Sc6Zr3In (P2_1/m) was studied in DFT-r2SCAN, where its EFG V_zz (In) equals 15.6 ×10²¹ V/m², its EFG asymmetry parameter η at the In site equals 0.46, its In NQCC (absolute value) equals 292 MHz and its In NQR frequency ν_NQR (highest line) equals 47.8 MHz. Within DFT-r2SCAN, Cu2AuGeS4 (I-42m) is found to have a spectral reflectance R(λ) at 450 nm of 21 %, a spectral reflectance R(λ) at 550 nm of 25 %, a spectral reflectance R(λ) at 633 nm of 21 % and a spectral reflectance R(λ) at 650 nm of 19 %. Within DFT-r2SCAN, Ca6Al2NF (Fm-3m) is found to have an EFG V_zz (F) of 0.00 ×10²¹ V/m². Within DFT-r2SCAN, LaRh6As4 (P-6m2) is found to have a spectral reflectance R(λ) at 450 nm of 48 %, a spectral reflectance R(λ) at 550 nm of 53 %, a spectral reflectance R(λ) at 633 nm of 51 % and a spectral reflectance R(λ) at 650 nm of 51 %. silver antimony sulfide (Fdd2) was studied in DFT-r2SCAN, where its EFG V_zz (Ag) equals -4.68 ×10²¹ V/m², its EFG asymmetry parameter η at the Ag site equals 0.05, its EFG V_zz (Sb) equals -17.4 ×10²¹ V/m², its EFG asymmetry parameter η at the Sb site equals 0.69, its Sb NQCC (absolute value) equals 229 MHz and its Sb NQR frequency ν_NQR (highest line) equals 63.6 MHz. Within DFT-r2SCAN, Sr2ScPd3As4 (P-4m2) is found to have a ⟨V_Bader⟩(Sr) of 18.8 Å³, a ⟨V_Bader⟩(Sc) of 12.0 Å³, a ⟨V_Bader⟩(Pd) of 21.3 Å³ and a ⟨V_Bader⟩(As) of 23.9 Å³. Within DFT-r2SCAN, Ti2RhPtGa2 (P-6m2) is found to have a density of states at the Fermi level with spin-orbit coupling of 0.62 per eV per atom. Within DFT-r2SCAN, RaCu2O2 (I4_1/amd) is found to have a Cu 3d orbital occupancy per atom of 9.6, an occupied Cu 3d band center relative to the valence band maximum of -1.76 eV, an O 2p orbital occupancy per atom of 5.3 and an occupied O 2p band center relative to the valence band maximum of -3.87 eV.